Computed values

[r²SCAN+rVV10] unsupported (110) nanosheet comprising 8 cationic layers of m-Hf0.5Zr0.5O2 (P21/c), ordering: alternating Hf/Zr planes, biaxial strain: -3%, adsorbates: none (remark: not checked against measurements): mean cation Bader charge in cation layer 1 (counted from the face with the higher vacuum level) = 2.58 e, mean cation Bader charge in cation layer 2 (counted from the face with the higher vacuum level) = 2.63 e, mean cation Bader charge in cation layer 3 (counted from the face with the higher vacuum level) = 2.65 e, mean cation Bader charge in cation layer 4 (counted from the face with the higher vacuum level) = 2.65 e, mean cation Bader charge in cation layer 5 (counted from the face with the higher vacuum level) = 2.65 e, mean cation Bader charge in cation layer 6 (counted from the face with the higher vacuum level) = 2.65 e
[r²SCAN+rVV10] substrate-free ZrO2 film with a thickness of 5 cation layers, cut parallel to the (111) plane of the polar Pca21 crystal, c as the polar axis, uptake of 1 NH3 per surface in a 46 Å² cell (remark: not checked against measurements): mean cation Bader charge in cation layer 1 (counted from the polarization's positive face) = 2.64 e, mean cation Bader charge in cation layer 2 (counted from the polarization's positive face) = 2.68 e, mean cation Bader charge in cation layer 3 (counted from the polarization's positive face) = 2.68 e, mean cation Bader charge in cation layer 4 (counted from the polarization's positive face) = 2.68 e, mean cation Bader charge in cation layer 5 (counted from the polarization's positive face) = 2.65 e
[r²SCAN+rVV10] substrate-free HfO2 film with a thickness of 3 cation layers, cut parallel to the (111) plane of the polar Pca21 crystal, polar axis [001], adsorbed species: OH⁻ (positive face) and H⁺ (negative face), 1 each per 45 Å² (remark: not checked against measurements): mean cation Bader charge in cation layer 1 (counted from the polarization's positive face) = 2.65 e, mean cation Bader charge in cation layer 2 (counted from the polarization's positive face) = 2.66 e, mean cation Bader charge in cation layer 3 (counted from the polarization's positive face) = 2.64 e